AlInPSb (Pmm2); PBEsol; frequency of the lowest Γ-point optical mode (negative values denote imaginary frequencies): 62.76 cm⁻¹
Ba2CoSi2O7 (P-421m), spins ferromagnetic; PBE; total magnetic moment per atom: 0.25 Bohr magnetons per atom